crystal	space group	experimental value	theory	result
Ti3N2	Immm, #71	-	r2SCAN+rVV10	ρ_calc 5.06 g/cm³; E_compound − E_competing phases 5 meV/atom; atomization energy per atom 6.60 eV per atom; D(EF) 0.46 per eV per atom
Hf3ZnN	Pm-3m	-	DFT-r2SCAN	ρ_calc 12.24 g/cm³; E_compound − E_competing phases 182 meV/atom; atomization energy per atom 5.87 eV per atom; D(EF) 0.46 per eV per atom
Be5Zn7P8	P-4m2, #115	-	DFT-r2SCAN	ρ_calc 3.87 g/cm³; E_compound − E_competing phases 31 meV/atom; atomization energy per atom 3.09 eV per atom
GaAlTeO6	P42nm, #102	-	DFT-r2SCAN	ρ_calc 5.92 g/cm³; E_compound − E_competing phases 3 meV/atom; atomization energy per atom 4.88 eV per atom
Nb2CP MAX phase	-	density = 7.09 g/cm³ (theoretical density from lattice parameters)	DFT-r2SCAN	ρ_calc 6.95 g/cm³; E_compound − E_competing phases 11 meV/atom; atomization energy per atom 6.85 eV per atom; D(EF) 0.33 per eV per atom
Ta3Co	P4/mmm, #123	-	DFT-r2SCAN	ρ_calc 15.31 g/cm³; E_compound − E_competing phases 79 meV/atom; atomization energy per atom 7.21 eV per atom; D(EF) 0.68 per eV per atom
Mn7C3	Pnma	density = 7.35 g/cm³ (X-ray density)	DFT-r2SCAN	ρ_calc 6.83 g/cm³; E_compound − E_competing phases 86 meV/atom; atomization energy per atom 4.54 eV per atom; D(EF) 0.51 per eV per atom
BeZn2P2	P42/nmc	-	DFT-r2SCAN	ρ_calc 4.14 g/cm³; E_compound − E_competing phases 79 meV/atom; atomization energy per atom 2.92 eV per atom